{"compound": "CrSnO3", "space_group": "#146", "method": "DFT (PBE)", "remark": "not the ground state", "density of states within about 0.2 eV of the Fermi level [states/eV per atom]": 0.473, "largest spin moment on one atom [μB]": 2.379}
{"compound": "NbCrCSi", "space_group": "#123", "method": "MACE-MPA-0 (machine-learned potential)", "remark": "without LO-TO splitting", "highest zone-center phonon [cm-1]": 463}